First-principles data

rhombohedral KO2Tl (R-3m), Ga-on-Tl substitution (Ga_Tl), 1/13 substitution
functional: DFT (PBEsol)
energy of substitution: -2.2 eV